Simulation summary

Within DFT-PBEsol, the band of the bend of CH bonded to two C and Ru (mixed with the C-C stretch of CH bonded to two C and Ru; the highest in wavenumber of 4 such; 2 modes per cell) at the reacting site before the step O-H* + O-Ru(C5H5)* → (O)2Ru* + CpH (earlier: RuCp2 binds at O-H and loses Cp as CpH) on amorphous SiO2 with a surface OH density of 4.1 nm⁻² (cell area 1.5 nm²) (remark: not checked against measurements; one small patch, and a learned potential made the glass; rough, from few k-points) is found to have an infrared intensity (per cell, summed over both in-plane directions) of 1.2 km/mol.